Calculations on the reaction [C2H4S2]H* + Ru(EtCp)2 → [C2H4S2]Ru(EtCp)* + EtCpH (Ru(EtCp)2 = bis(ethylcyclopentadienyl)ruthenium) at a full inhibitor layer of 1,2-ethanedithiol (bound by ethanedithiol → C2H5S2* + ½ H2; 3.4 per nm²) on bare TiN(100) (1.78 nm² cell, gas at 10 Pa) with transition-state theory on r2SCAN+rVV10 (remark: not checked against measurements; an unconfirmed saddle; other bonds change too; the reference layer relaxed to a lower form; with estimated vibrations) yield a common logarithm of the net per-site reaction rate in s⁻¹ at 150 °C, competition from other reactions ignored of -20.4, a common logarithm of the net per-site reaction rate in s⁻¹ at 250 °C, competition from other reactions ignored of -16.7 and a common logarithm of the net per-site reaction rate in s⁻¹ at 350 °C, competition from other reactions ignored of -14.1.